Task: estimate the HSE06 on r2SCAN geometries result for an O atom (bonded to 2 In and 1 Zn; 2.73 Å from the defect) at an O vacancy holding one H (charge -1; as H on metal; the missing O was bonded to 1 Ga and 3 Zn; nearest metals Zn at 1.6 Å, Zn at 1.8 Å, Ga at 1.9 Å, Zn at 2.0 Å and In at 3.4 Å) in am-InGaZnO4 (remark: such values missed their lab check; a learned potential made the glass; metals trap two of the electrons, and in HSE06 such forms are almost never as stable as charge +1).
Answer: C_Q(¹⁷O) 5.29 MHz

Q: What does LAK on r2SCAN geometries give for an O atom (bonded to 2 In and 1 Ga at 1.85 to 2.13 Å) in amorphous In-Ga mixed oxide with a molar In-to-Ga ratio of 3:1 (no defects, quench #5) (remark: such values missed their lab check; a learned potential made the glass)?
A: The C_Q(¹⁷O) is 3.79 MHz.

Q: What does HSE06 on r2SCAN geometries give for an O atom (bonded to 4 Zn; 2.62 Å from the defect) at interstitial H (charge -1; as H on metal; nearest metals Zn at 1.6 Å, Zn at 1.7 Å, Zn at 3.1 Å, Zn at 3.5 Å and Ga at 3.5 Å) in amorphous Ga-Zn mixed oxide with a molar Ga-to-Zn ratio of 1:5 (remark: such values missed their lab check; a learned potential made the glass; usually not the lowest form at this charge; includes a lasting rearrangement of the glass)?
A: The C_Q(¹⁷O) is 2.59 MHz.

Q: What does r²SCAN give for an O atom (bonded to 3 In and 1 Zn; 3.94 Å from the defect) at an O vacancy (charge 0; the missing O was bonded to 3 In; nearest metals In at 1.6 Å, In at 1.9 Å, In at 2.1 Å, In at 3.6 Å and In at 3.6 Å) in amorphous In-Zn mixed oxide with a molar In-to-Zn ratio of 5:1 (remark: such values missed their lab check; a learned potential made the glass)?
A: The C_Q(¹⁷O) is 3.92 MHz and the EFG tensor asymmetry is 0.27.

Q: What does HSE06 on r2SCAN geometries give for an O atom (bonded to 4 Zn; 3.77 Å from the defect) at interstitial H (charge -1; as a hydroxyl; nearest metals Zn at 2.4 Å, Zn at 2.4 Å, In at 2.6 Å, Zn at 2.7 Å and In at 2.9 Å) in amorphous In-Zn mixed oxide with a molar In-to-Zn ratio of 1:5 (remark: such values missed their lab check; a learned potential made the glass; it may ionize in a larger cell; metals trap two of the electrons, and in HSE06 such forms are almost never as stable as charge +1)?
A: The C_Q(¹⁷O) is 1.27 MHz.

Q: What does HSE06 on r2SCAN geometries give for an O atom (bonded to 4 In; 2.97 Å from the defect) at interstitial H (charge -1; as a hydroxyl; nearest metals Zn at 2.5 Å, In at 2.6 Å, In at 2.6 Å, Ga at 2.6 Å and In at 2.9 Å) in amorphous In-Ga-Zn oxide (In:Ga:Zn = 3:1:1) (remark: such values missed their lab check; a learned potential made the glass; metals trap two of the electrons, and in HSE06 such forms are almost never as stable as charge +1; includes a lasting rearrangement of the glass)?
A: The C_Q(¹⁷O) is 2.53 MHz.

Q: What does LAK on r2SCAN geometries give for an O atom (bonded to 1 In and 2 Ga; 3.57 Å from the defect) at interstitial H (charge +1; as a hydroxyl; nearest metals Ga at 2.5 Å, Ga at 2.6 Å, In at 2.7 Å, Ga at 3.2 Å and Ga at 3.4 Å) in amorphous In-Ga mixed oxide with a molar In-to-Ga ratio of 1:5 (remark: such values missed their lab check; a learned potential made the glass; includes a lasting rearrangement of the glass)?
A: The C_Q(¹⁷O) is 3.44 MHz.

Q: What does LAK on r2SCAN geometries give for an O atom (bonded to 1 In and 2 Ga at 1.85 to 2.22 Å) in a-InGaZnO (In:Ga:Zn = 1:2:1) (no defects, quench #7) (remark: such values missed their lab check; a learned potential made the glass)?
A: The C_Q(¹⁷O) is 5.31 MHz.

Q: What does HSE06 on r2SCAN geometries give for an O atom (bonded to 3 Ga; 3.55 Å from the defect) at an O vacancy (charge 0; the missing O was bonded to 2 In and 2 Ga; nearest metals Ga at 1.5 Å, In at 1.8 Å, In at 2.2 Å, Ga at 2.5 Å and Ga at 3.7 Å) in amorphous In-Ga mixed oxide with a molar In-to-Ga ratio of 1:2 (remark: such values missed their lab check; a learned potential made the glass)?
A: The C_Q(¹⁷O) is 6.25 MHz.

Task: estimate the LAK on r2SCAN geometries result for an O atom (bonded to 2 In, 1 Ga and 1 Zn; 3.94 Å from the defect) at an O vacancy holding one H (charge +1; as H on metal; the missing O was bonded to 2 In, 1 Ga and 1 Zn; nearest metals Ga at 1.8 Å, Zn at 2.1 Å, In at 2.2 Å, In at 2.5 Å and In at 3.4 Å) in a-InGaZnO (In:Ga:Zn = 3:2:1) (remark: such values missed their lab check; a learned potential made the glass).
Answer: C_Q(¹⁷O) -3.61 MHz

Q: What does LAK on r2SCAN geometries give for an O atom (bonded to 3 In and 1 Ga; 1.85 Å from the defect) at interstitial H (charge -1; as a hydroxyl; nearest metals Ga at 2.4 Å, Ga at 2.5 Å, In at 2.6 Å, In at 2.7 Å and Zn at 3.2 Å) in a-InGaZnO (In:Ga:Zn = 3:1:2) (remark: such values missed their lab check; a learned potential made the glass; it may ionize in a larger cell; metals trap two of the electrons, and in HSE06 such forms are almost never as stable as charge +1)?
A: The C_Q(¹⁷O) is 2.26 MHz.

Task: estimate the r2SCAN with semicore states result for an O atom (bonded to 2 In and 2 Ga at 1.89 to 2.49 Å) in amorphous In-Ga mixed oxide with a molar In-to-Ga ratio of 2:1 (no defects, quench #6) (remark: such values missed their lab check; a learned potential made the glass).
Answer: C_Q(¹⁷O) 3.42 MHz

Task: estimate the r²SCAN result for an O atom (of a hydroxyl; neighbours Zn at 1.92 Å (which has 4 O), Zn at 2.04 Å (4 O), In at 2.35 Å (6 O); H at 1.000 Å; 1.0 Å from the defect) at interstitial H (charge -1; as a hydroxyl; nearest metals Zn at 2.3 Å, Zn at 2.4 Å, In at 2.8 Å, Zn at 3.0 Å and In at 3.0 Å) in amorphous In-Zn oxide (In:Zn = 1:2) (remark: such values missed their lab check; a learned potential made the glass; it may ionize in a larger cell; metals trap two of the electrons, and in HSE06 such forms are almost never as stable as charge +1).
Answer: C_Q(¹⁷O) -3.95 MHz and EFG tensor asymmetry 0.34

Task: estimate the r²SCAN result for an O atom (bonded to 1 In, 1 Ga and 1 Zn; 3.23 Å from the defect) at interstitial H (charge -1; as H on metal; nearest metals Ga at 1.7 Å, In at 2.2 Å, Ga at 2.8 Å, Zn at 2.9 Å and In at 3.0 Å) in amorphous In-Ga-Zn oxide (In:Ga:Zn = 2:3:1) (remark: such values missed their lab check; a learned potential made the glass; usually not the lowest form at this charge; includes a lasting rearrangement of the glass; the sign means little, as η is near 1).
Answer: C_Q(¹⁷O) -5.07 MHz and EFG tensor asymmetry 0.97

Task: estimate the r²SCAN result for an O atom (bonded to 1 Ga and 2 Zn; 2.87 Å from the defect) at an O vacancy holding two H (charge 0; as two H on metals; the missing O was bonded to 1 Ga and 3 Zn; nearest metals Ga at 1.7 Å, Zn at 2.2 Å, Zn at 2.4 Å, Zn at 2.5 Å and Zn at 3.3 Å) in amorphous Ga-Zn mixed oxide with a molar Ga-to-Zn ratio of 1:2 (remark: such values missed their lab check; a learned potential made the glass; includes a lasting rearrangement of the glass).
Answer: C_Q(¹⁷O) 4.70 MHz and EFG tensor asymmetry 0.32

Q: What does LAK on r2SCAN geometries give for an O atom (bonded to 3 Ga and 1 Zn at 1.91 to 2.10 Å) in amorphous Ga-Zn mixed oxide with a molar Ga-to-Zn ratio of 2:1 (no defects, quench #3) (remark: such values missed their lab check; a learned potential made the glass; the sign means little, as η is near 1)?
A: The C_Q(¹⁷O) is 2.61 MHz.

Q: What does LAK on r2SCAN geometries give for an O atom (bonded to 1 Ga and 3 Zn at 1.84 to 2.15 Å) in a-InGaZnO (In:Ga:Zn = 2:1:3) (no defects, quench #6) (remark: such values missed their lab check; a learned potential made the glass)?
A: The C_Q(¹⁷O) is -2.97 MHz.

Task: estimate the HSE06 on r2SCAN geometries result for an O atom (bonded to 3 Ga; 3.98 Å from the defect) at an O vacancy (charge +2; the missing O was bonded to 2 Ga and 1 Zn; nearest metals Ga at 2.1 Å, Ga at 2.4 Å, Ga at 2.8 Å, Ga at 3.0 Å and Zn at 3.2 Å) in amorphous In-Ga-Zn oxide (In:Ga:Zn = 1:4:1) (remark: such values missed their lab check; a learned potential made the glass).
Answer: C_Q(¹⁷O) 5.61 MHz

Q: What does LAK on r2SCAN geometries give for an O atom (bonded to 4 In; 2.89 Å from the defect) at an O vacancy (charge 0; the missing O was bonded to 2 In and 1 Ga; nearest metals Ga at 1.5 Å, In at 1.6 Å, In at 2.3 Å, In at 3.2 Å and In at 3.5 Å) in a-InGaZnO (In:Ga:Zn = 10:1:1) (remark: such values missed their lab check; a learned potential made the glass)?
A: The C_Q(¹⁷O) is -1.92 MHz.

Q: What does HSE06 on r2SCAN geometries give for an O atom (bonded to 1 In, 1 Ga and 2 Zn; 2.92 Å from the defect) at an O vacancy holding one H (charge +1; as H on metal; the missing O was bonded to 2 Ga and 1 Zn; nearest metals Ga at 1.8 Å, Ga at 1.9 Å, Zn at 2.2 Å, Ga at 2.9 Å and Zn at 3.4 Å) in amorphous In-Ga-Zn oxide (In:Ga:Zn = 1:3:2) (remark: such values missed their lab check; a learned potential made the glass)?
A: The C_Q(¹⁷O) is -2.94 MHz.

Q: What does HSE06 on r2SCAN geometries give for an O atom (bonded to 3 Ga; 3.28 Å from the defect) at an O vacancy (charge +2; the missing O was bonded to 3 Ga; nearest metals Ga at 1.8 Å, Ga at 2.5 Å, Ga at 2.5 Å, Ga at 2.5 Å and Ga at 3.1 Å) in am-Ga2O3 (remark: such values missed their lab check; a learned potential made the glass; includes a lasting rearrangement of the glass)?
A: The C_Q(¹⁷O) is 5.61 MHz.

Q: What does HSE06 on r2SCAN geometries give for an O atom (bonded to 2 In and 1 Ga; 3.28 Å from the defect) at an O vacancy (charge +2; the missing O was bonded to 2 In and 2 Zn; nearest metals Zn at 2.4 Å, In at 2.6 Å, Zn at 2.6 Å, In at 2.7 Å and In at 3.3 Å) in a-InGaZnO (In:Ga:Zn = 5:1:3) (remark: such values missed their lab check; a learned potential made the glass; includes a lasting rearrangement of the glass)?
A: The C_Q(¹⁷O) is 4.14 MHz.

Task: estimate the LAK on r2SCAN geometries result for an O atom (bonded to 4 In at 2.12 to 2.28 Å) in a-InGaZnO (In:Ga:Zn = 4:1:1) (no defects, quench #7) (remark: such values missed their lab check; a learned potential made the glass).
Answer: C_Q(¹⁷O) 1.68 MHz

Task: estimate the HSE06 on r2SCAN geometries result for an O atom (bonded to 5 Zn; to 4 Zn without the defect; 2.71 Å from the defect) at an O vacancy (charge +2; the missing O was bonded to 4 Zn; nearest metals Zn at 1.5 Å, Zn at 1.9 Å, Zn at 2.8 Å, Zn at 2.9 Å and Zn at 3.0 Å) in amorphous In-Zn mixed oxide with a molar In-to-Zn ratio of 1:3 (remark: such values missed their lab check; a learned potential made the glass; includes a lasting rearrangement of the glass).
Answer: C_Q(¹⁷O) -3.10 MHz